r2SCAN+rVV10 predicts that monoclinic Na3PaV2Te6 (sodium protactinium vanadium telluride) (C2/m) has a hull distance of 0.0 meV per atom, a cohesive energy (E_coh) of 3.90 eV/atom, a volumetric mass density of 5.77 g/cm^3 and a formation enthalpy with spin-orbit coupling of -0.969 eV/atom.
DFT-r2SCAN gives orthorhombic intermetallic PtGa3 (Cmcm) an average interband contribution to Im(ε) in the 800–2500 nm range of 31.
DFT-r2SCAN predicts that tetragonal LaMnCoP2 (lanthanum manganese cobalt phosphide) (I-4m2) has a ρλ figure of merit along the worst transport axis of 41.8 ×10⁻¹⁶ Ω m².
DFT-r2SCAN predicts that trigonal Al2EuSi2O8 (P-3) has a formation energy of -3.23 eV/atom.